formula  space group  case  functional  remark  result
4H-SiC  -  (N_i–S_C) defect complex, 4H polytype, charge 0, spin 1/2, on the hexagonal site of C, about C1 symmetry, nucleus: C with 4 Si at 1.86 to 1.90 Å, 1.86 Å from the atom with the most spin  DD-PBE0 on HSE06 geometries  this charge is never the stable one  net spin on the atom (in its Voronoi cell) 0.029 electrons
HfSiO4  I4_1/amd  (V_O–B_Si) defect complex, charge 0, spin 1/2, about Cs symmetry, nucleus: Si with 4 O at 1.62 to 1.64 Å, 2.95 Å from the atom with the most spin  PBEsol on HSE06 geometries  -  net spin on the atom (in its Voronoi cell) 0.008 electrons
HfO2  Pca21  N on O's site next to Sc on Hf's site, charge +3, spin 1/2, on the O site with 3 Hf at a mean 2.10 Å, about C1 symmetry, nucleus: Hf with 6 O at 2.04 to 2.23 Å and 1 N at 2.30 Å, 2.3 Å from the atom with the most spin  hybrid DFT (HSE06)  the electron may be partly the host's own  net spin on the atom (in its Voronoi cell) 0.003 electrons; net d spin on the atom (in its PAW sphere) 0.003 electrons
zinc-blende Si0.5Ge0.5  -  point defect W_i, an ordered alloy, charge +1, spin 1/2, about C3v symmetry, nucleus: W with 4 Si at 2.44 to 2.52 Å and 6 Ge at 2.79 to 2.87 Å, part of the defect and with the most spin  r²SCAN on HSE06 geometries  sensitive to the k-mesh  net spin on the atom (in its Voronoi cell) 0.293 electrons
zinc-blende GaAs  F-43m  (H_i–B_Ga) defect complex, charge 0, spin 1/2, about C3v symmetry, nucleus: Ga with 4 As at 2.45 Å, 6.59 Å from the atom with the most spin, mean of 3 alike  PBEsol on HSE06 geometries  -  net spin on the atom (in its Voronoi cell) 0.007 electrons
diamond cubic Si  -  (Te_Si–Se_Si) defect complex, charge +1, spin 1/2, about C3v symmetry, nucleus: Se with 3 Si at 2.41 to 2.42 Å, part of the defect, 2.41 Å from the atom with the most spin  r²SCAN on HSE06 geometries  probably depends on the cell's size; sensitive to the k-mesh  net spin on the atom (in its Voronoi cell) 0.022 electrons
wurtzite AlN  P63mc  Hf on Al's site next to Zr on Al's site, charge -1, spin 1/2, about Cs symmetry, nucleus: Hf with 5 N at 2.08 to 2.86 Å, part of the defect, 2.78 Å from the atom with the most spin  PBEsol on HSE06 geometries  -  net spin on the atom (in its Voronoi cell) 0.179 electrons
monoclinic ZrO2  P2_1/c  (Nb_Zr–C_O) defect complex, charge 0, spin 1/2, on the O site with 4 Zr at a mean 2.21 Å, about C1 symmetry, nucleus: Nb with 6 O at 1.94 to 2.33 Å and 1 C at 2.01 Å, part of the defect, 2.01 Å from the atom with the most spin  hybrid DFT (HSE06)  this charge is never the stable one  net spin on the atom (in its Voronoi cell) -0.015 electrons; net s spin on the atom (in its PAW sphere) -0.001 electrons; net p spin on the atom (in its PAW sphere) -0.001 electrons; net d spin on the atom (in its PAW sphere) -0.020 electrons
A-type La2O3  -  (Zr_La–F_O) defect complex, charge +1, spin 1/2, on the O site with 6 La at a mean 2.73 Å, about C1 symmetry, nucleus: La with 7 O at 2.37 to 2.97 Å, 3.57 Å from the atom with the most spin  PBEsol on HSE06 geometries  -  net spin on the atom (in its Voronoi cell) 0.071 electrons
rock-salt MgO  -  (Sc_Mg–Al_Mg) defect complex, charge +1, spin 1/2, about C2v symmetry, nucleus: Sc with 6 O at 2.13 to 2.20 Å, part of the defect and with the most spin  hybrid DFT (HSE06)  -  net spin on the atom (in its Voronoi cell) 0.684 electrons; net s spin on the atom (in its PAW sphere) 0.011 electrons; net p spin on the atom (in its PAW sphere) 0.007 electrons; net d spin on the atom (in its PAW sphere) 0.674 electrons
ordered Hf0.5Zr0.5O2  Pc  (Ta_Hf–Al_Zr) defect complex, polar orthorhombic phase, Hf and Zr in alternate (001) planes, charge -1, spin 1/2, about C1 symmetry, nucleus: Hf with 7 O at 2.04 to 2.25 Å, 3.49 Å from the atom with the most spin  PBEsol on HSE06 geometries  -  net spin on the atom (in its Voronoi cell) 0.004 electrons
beta-Si3N4  P63/m  Ir on Si's site, charge -2, spin 1/2, about C1 symmetry, nucleus: Si with 4 N at 1.63 to 1.77 Å, 3.04 Å from the atom with the most spin  hybrid DFT (HSE06)  the ground state is unsure  net spin on the atom (in its Voronoi cell) 0.003 electrons; net s spin on the atom (in its PAW sphere) 0.001 electrons; net p spin on the atom (in its PAW sphere) 0.002 electrons; net d spin on the atom (in its PAW sphere) 0.001 electrons